Simulation summary

Crystal  System  Theory  Remark  Result
clean Si(100)-p(2×2) (buckled dimers) + 13.5 F/nm²  one impact of a neutral 15 eV Ar atom, incident along the normal, aimed at a point 0.1 Å from the highest atom, which is F, on a line that passes 0.10 Å from F 1.0 Å above the top and 1.01 Å from Si 0.2 Å below the top, slab at 0 K, depths below the host's highest atom, negative above it  r2SCAN molecular dynamics  the total energy wasn't well conserved; one trajectory, not a mean  kinetic energy (KE) of the substrate atoms at a simulation time of 1.3 fs 0.00 eV; kinetic energy (KE) of the substrate atoms at a simulation time of 8.9 fs 0.00 eV; kinetic energy (KE) of the substrate atoms at a simulation time of 16.7 fs 0.12 eV; kinetic energy (KE) of the substrate atoms at a simulation time of 23.9 fs 2.92 eV; kinetic energy (KE) of the substrate atoms at a simulation time of 27.8 fs 6.81 eV; kinetic energy (KE) of the substrate atoms at a simulation time of 55.4 fs 9.66 eV
hydroxylated monoclinic-HfO2(-111) carrying 2.3 terminal and 2.3 bridging OH/nm²  one impact of a neutral 25 eV Ar atom, incident along the normal, aimed at a point 0.1 Å from the highest Hf atom, on a line that passes 1.78 Å from O 0.7 Å below the top and 0.10 Å from Hf 1.7 Å below the top, slab at 0 K, depths below the host's highest atom, negative above it  r2SCAN molecular dynamics  the total energy wasn't well conserved; one trajectory, not a mean  kinetic energy (KE) of the substrate atoms at a simulation time of 1.2 fs 0.00 eV; kinetic energy (KE) of the substrate atoms at a simulation time of 7.1 fs 0.00 eV; kinetic energy (KE) of the substrate atoms at a simulation time of 13 fs 0.00 eV; kinetic energy (KE) of the substrate atoms at a simulation time of 18.9 fs 0.06 eV; kinetic energy (KE) of the substrate atoms at a simulation time of 26.2 fs 0.81 eV; kinetic energy (KE) of the substrate atoms at a simulation time of 30.2 fs 3.58 eV
β-Si3N4(0001), bare and reconstructed  one impact of a neutral 5 eV H atom, incidence: normal, impact parameters: 1.78 Å (N, 0.8 Å deep) and 0.46 Å (Si, 1.9 Å deep), slab temperature: 0 K, depth origin: topmost host atom, positive downward  r2SCAN molecular dynamics  one trajectory, not a mean  kinetic energy (KE) of the substrate atoms at a simulation time of 67.6 fs 0.22 eV